Computed values

compound & space group & method & incompressibility [GPa] \\
\hline
Sb$_{3}$Te$_{6}$Y & P2$_{1}$/m & r2SCAN+rVV10 & 29 \\
Ag2BeGeS4 & I-4 & r²SCAN & 71 \\
Mn$_{2}$Na$_{2}$S$_{3}$ & C2/c & r²SCAN & 39 \\